First-principles data

[harmonic transition-state theory on r2SCAN+rVV10//rev-vdW-DF2] CH3OH* dissociation into CH3* and OH* on Ru(0001) with 2.9 preadsorbed CH2CHCH2 per nm², surface cell area 1.02 nm² (remark: the same calculation in rev-vdW-DF2 missed its lab check on clean surfaces' barriers; the program warned about an electronic state; a lower path, on which other bonds change too, may exist): log10 of the forward rate constant in s⁻¹ (200 °C) = -3.3, log10 of the forward rate constant in s⁻¹ (300 °C) = -0.6, log10 of the forward rate constant in s⁻¹ (400 °C) = 1.3, log10 of the backward rate constant in s⁻¹ (300 °C, per site at unit coverages) = -10.5, log10 of the reaction probability per collision from the gas (300 °C, if the layer doesn't block it) = -10.2
[harmonic transition-state theory on rev-vdW-DF2] the reaction MoH2(EtCp)2* → MoH2(cyclo[C(CH2CH2)CHCHCHCH])(EtCp)* + H* on Mo(110) precovered with 9.1 NH per nm², 1.75 nm² cell (remark: this method missed its lab check on clean surfaces' barriers; the layer rearranges into a higher form than its reference, and a lower one may exist; an adsorbate's ring lies on the surface, and has nearly left its metal; the layer has a lower arrangement that the search missed; the program warned about an electronic state; may be too fast, as any rise to the separated fragments isn't counted): log10 of the forward rate constant in s⁻¹ (200 °C) = 1.1, log10 of the forward rate constant in s⁻¹ (300 °C) = 3.0, log10 of the forward rate constant in s⁻¹ (400 °C) = 4.3
[harmonic transition-state theory on optB88-vdW//rev-vdW-DF2] Ir(CH2CHCH2)(CO)3* dissociation into Ir(CH2CHCH2)(CO)2* and CO* on Ir(211) with 2.2 preadsorbed CH2CHCH2 per nm², surface cell area 1.82 nm² (remark: the same calculation in rev-vdW-DF2 missed its lab check on clean surfaces' barriers; it may split as it lands; may be too fast, as any rise to the separated fragments isn't counted): log10 of the forward rate constant in s⁻¹ (200 °C) = 8.4, log10 of the forward rate constant in s⁻¹ (300 °C) = 8.9, log10 of the forward rate constant in s⁻¹ (400 °C) = 9.3
[harmonic transition-state theory on RPBE//rev-vdW-DF2] decomposition of surface-bound Rh(cyclo-CCHCHCHCH) to adsorbed Rh and adsorbed cyclo-CCHCHCHCH on rhodium (111) (remark: an adsorbate's ring lies on the surface, and has nearly left its metal): log10 of the forward rate constant in s⁻¹ (200 °C) = 3.6, log10 of the forward rate constant in s⁻¹ (300 °C) = 5.2, log10 of the forward rate constant in s⁻¹ (400 °C) = 6.3
[harmonic transition-state theory on r2SCAN+rVV10//rev-vdW-DF2] the reaction CH2OH* → HCHO* + H* on Al/Ru-terminated RuAl(110) (remark: the same calculation in rev-vdW-DF2 missed its lab check on barriers; the slab's lower magnetic state isn't used): log10 of the forward rate constant in s⁻¹ (200 °C) = 6.4, log10 of the forward rate constant in s⁻¹ (300 °C) = 7.7, log10 of the forward rate constant in s⁻¹ (400 °C) = 8.6, log10 of the backward rate constant in s⁻¹ (300 °C, per site at unit coverages) = -2.4
[harmonic transition-state theory on RPBE//rev-vdW-DF2] Al–ligand bond scission on Al-terminated NiAl(100) (Al(CH3CH(CH2)CH3)(CH2CHCH2)* → Al(CH2CHCH2)* + CH3CH(CH2)CH3*): log10 of the forward rate constant in s⁻¹ (200 °C) = -2.0, log10 of the forward rate constant in s⁻¹ (300 °C) = 0.5, log10 of the forward rate constant in s⁻¹ (400 °C) = 2.3, log10 of the backward rate constant in s⁻¹ (300 °C, per site at unit coverages) = 0.7
[harmonic transition-state theory on rev-vdW-DF2] decomposition of CoCl2* to CoCl* + Cl* on the Al/Co termination of CoAl(110) in the presence of preadsorbed aluminum (14.3 atoms/nm²), surface cell area 0.91 nm² (remark: this method missed its lab check on clean surfaces' barriers; an adsorbed state may be short-lived; it may split as it lands): log10 of the forward rate constant in s⁻¹ (200 °C) = 9.8, log10 of the forward rate constant in s⁻¹ (300 °C) = 10.3, log10 of the forward rate constant in s⁻¹ (400 °C) = 10.6
[harmonic transition-state theory on optB88-vdW//rev-vdW-DF2] reaction Al(CH3)3* → Al(CH3)2* + CH3* on Al/Sc-terminated Al3Sc(111) precovered with 2.5 (MeCp) per nm², surface cell area 2.03 nm² (remark: the same calculation in rev-vdW-DF2 missed its lab check on clean surfaces' barriers; the surface itself rearranges; the layer rearranges into a higher form than its reference, and a lower one may exist; may include a further rebuilding of the surface): log10 of the forward rate constant in s⁻¹ (200 °C) = 4.8, log10 of the forward rate constant in s⁻¹ (300 °C) = 5.8, log10 of the forward rate constant in s⁻¹ (400 °C) = 6.5, log10 of the backward rate constant in s⁻¹ (300 °C, per site at unit coverages) = 8.1